First-principles data

With r2SCAN, we obtain for NiSi2 on Si(001), with segregated Ca an interface energy E$_{int}$ of 0.22 J m⁻².